Computed values

Compound & Space group & Functional & Result & lab value \\
\hline
GaRh$_{3}$LaGe & P$\bar{6}$m2, No. 187 & r²SCAN & mean atomic volume 17.5 Å³ per atom & - \\
BaMgSe2 & R-3m & r²SCAN & ρ 4.76 g cm⁻³; decomposition energy (negative if stable) 124 meV atom⁻¹; cohesive energy 4.01 eV atom⁻¹ & - \\
Li3N & R3m & r²SCAN & ρ 1.69 g cm⁻³; decomposition energy (negative if stable) 58 meV atom⁻¹; cohesive energy 2.77 eV atom⁻¹ & Li3N (phase not stated): density = 1.27 g/cm³ (hexagonal) \\
NiCsO$_{2}$ & Fd$\bar{3}$m, No. 227 & r²SCAN+U & mean atomic volume 18.3 Å³ per atom & - \\
CrFeRb$_{2}$F$_{6}$ & I4/mmm, No. 139 & r²SCAN+U & frozen-geometry energy gain of ferromagnetic over antiparallel order -12.7 meV per magnetic atom; change in E$_{AFM}$ − E$_{FM}$ per 1% volume expansion 0.97 meV per magnetic atom; relative volume excess of the ferromagnetic state over the antiparallel spin state 0.37 %; ferromagnetic moment size normalised to that in the antiparallel configuration 1.00; fraction of the energy advantage of antiparallel over parallel spins lost on a 1% increase in volume 7.6 %; E(FM) − E(AFM) with both orders on one fixed structure 13 meV per magnetic atom & - \\
BeLiP & F$\bar{4}$3m, No. 216 & HSE & theoretical minimum direct band gap 3.56 eV; ρ 2.04 g cm⁻³; decomposition energy (negative if stable) 86 meV atom⁻¹ & BeLiP (anti-PbFCl type, P4/nmm): density = 1.98 g/cm³ \\
HgRb$_{2}$F$_{4}$ & I4/mmm, No. 139 & r²SCAN & ρ 5.14 g cm⁻³; decomposition energy (negative if stable) -11 meV atom⁻¹ & - \\
CuPtTi & I4mm, No. 107 & r²SCAN & magnetic moment per atom 0.00 μB/atom & - \\